HSE06 hybrid DFT run on tetragonal HfZrN2O in #107, fixed HfTiN2O cell finished: mean nearest-neighbour (NN) spacing = 1.942 Å, average first-shell bond length around the Zr site = 1.877 Å
HSE06+D3(BJ) run on triclinic C14H14B2N2O12Pt in #2, at a pressure of 1.5 GPa finished: theoretical energy band gap = 2.82 eV
r²SCAN50 run on trigonal Hf2SnSSe5 in #156 finished: theoretical energy band gap = 3.20 eV
MACE-MPA-0 (machine-learned potential) run on orthorhombic Si2CGe in #35, under uniaxial strain of +2% in the [001] direction finished: volume per atom = 15.4 Å^3/atom
GGA-PBEsol run on orthorhombic ordered Sn0.4Ge0.3Si0.3 in #44 finished: electronic density of states near the Fermi level (within about 0.2 eV) = 0.068 states/eV per atom
GGA-PBEsol run on trigonal RuMo4Ni in #156, at a pressure of 5 GPa finished: volume per atom = 14.1 Å^3/atom
GGA-PBEsol run on tetragonal UPtAs2 in #129 finished: formation energy per atom = -0.61 eV atom⁻¹
TASK run on trigonal CoNi3Au3In3 in #156 finished: magnetization M = 0.18 Bohr magnetons per atom